Computed values

1. grain-boundary diffusion of interstitial O along the Σ3 (112)[1-10] STGB of CsCl-type RhAl: r²SCAN (remark: not checked against measurements) migration barrier in the easiest direction minus the bulk's, plus the segregation energy -0.62 eV
2. grain-boundary diffusion of interstitial O along the Σ3 (112)[1-10] STGB of CsCl-type IrAl: PBEsol (remark: not checked against measurements) migration barrier in the easiest direction minus the bulk's, plus the segregation energy -0.55 eV